Simulation summary

| Formula | Case | Functional | Remark | Result |
|---|---|---|---|---|
| C dangling bond (backed by three Si, a C adatom over a second-layer C) near the interface of nitrided SiO2 on the polar faces of 4H-SiC | 0.5 Å into the amorphous SiO2 from interface 1, the Si face, (0001), of 4H-SiC against nitrided SiO2, total charge +1, reaction: C-H + H on an anion → bare C + H2 | HISS | one path at one site in one model; the bonds that change differ from those named; an end point may not be fully relaxed; the path dips below its start; the reactants have a lower arrangement; the same calculation in HSE06 missed its lab check | energy of the initial state relative to the neutral dangling bond alone, H2 in the gas and a hole at the valence edge of 4H-SiC -3.17 eV |
| near-interface Si dangling bond with three C back-bonds at Al₂O₃/4H-SiC(0001) | 0.9 Å into the 4H-SiC from interface 1, the Si face, (0001), of 4H-SiC against Al2O3, total charge +1, reaction: among the atoms of Si-H + H in a bond of the channel, a step that breaks C-H, Si-H and Al-O and forms O-H | r2SCAN meta-GGA | one path at one site in one model; not checked against measurements | energy of the initial state relative to the neutral dangling bond alone, H2 in the gas and a hole at the valence edge of 4H-SiC -0.70 eV; energy of the final state relative to the neutral dangling bond alone, H2 in the gas and a hole at the valence edge of 4H-SiC -2.20 eV |